{"compound": "Zn7Ag5La(100) slab", "space_group": "No. 5", "system": "thickness t = 13.7 Å", "method": "GGA-PBEsol", "DOS within ~0.2 eV of E_F [states/eV per atom]": 0.492}
{"compound": "CaSc2Pd2", "space_group": "P4/mbm", "method": "optPBE-vdW", "remark": "doubtful", "DOS within ~0.2 eV of E_F [states/eV per atom]": 0.811}
{"compound": "Sc5Sb4S", "space_group": "I4/mmm", "system": "(100) surface, 8.1 Å film", "method": "optB88-vdW", "DOS within ~0.2 eV of E_F [states/eV per atom]": 0.492}
{"compound": "TiV5Mn4", "space_group": "P4/mmm", "system": "(110) surface, 8.1 Å film", "method": "DFT-LDA", "DOS within ~0.2 eV of E_F [states/eV per atom]": 0.978}
{"compound": "Cu7Ag", "system": "(100) slab, thickness ~7 Å, Rh replacing the outermost Ag atoms", "method": "GGA-PBEsol", "DOS within ~0.2 eV of E_F [states/eV per atom]": 0.383}
{"compound": "CoLaGe3(100) slab", "space_group": "No. 107", "system": "thickness t = 4.3 Å", "method": "HSE03", "DOS within ~0.2 eV of E_F [states/eV per atom]": 0.696}
{"compound": "layered perovskite distrontium ruthenate(001) slab", "space_group": "No. 139", "system": "thickness t = 6.3 Å", "method": "r2SCAN meta-GGA", "DOS within ~0.2 eV of E_F [states/eV per atom]": 0.520}
{"compound": "CoNb4As(101) slab", "space_group": "No. 124", "system": "thickness t = 5.9 Å", "method": "r²SCAN+rVV10", "DOS within ~0.2 eV of E_F [states/eV per atom]": 0.837}